Q: What does HSE06 give for interstitial H in amorphous InGaZnO4 of low density (5.24 g/cm³) (168-atom sample no. 5) (remark: a learned potential made the glass; the activation energy is too high, to judge by measurements)?
A: The long-range migration barrier from the deepest site (charge +1) is 1.27 eV.